Crystal & System & Method & Remark & ΔH$_{rxn}$(298 K) [eV] \\
\hline
reaction MoCl4(g) + Si2H6(g) → Mo(s) + 2 SiCl2(g) + 3 H2(g) & - & ωB97M-V with measured sublimation enthalpies & this method missed its lab check & -1.07 \\
the reaction Rh(Me-amd)(CO)2(g) + 5/2 O3(g) → Rh(s) + 2 HCN(g) + 3 CO(g) + 5/2 O2(g) + CH4(g) + 3/2 H2O(g) & Me-amd: N,N'-dimethylacetamidinate & CCSD(T) with measured sublimation enthalpies & - & -6.77 \\
reaction Ru(Me-amd)2(CO)2(g) + 2 Al(CH3)3(g) → Ru(s) + 2 Al(Me-amd)(CH3)2(g) + C2H6(g) + 2 CO(g) & Me-amd: N,N'-dimethylacetamidinate & ωB97M-V with measured sublimation enthalpies & this method missed its lab check & -3.06 \\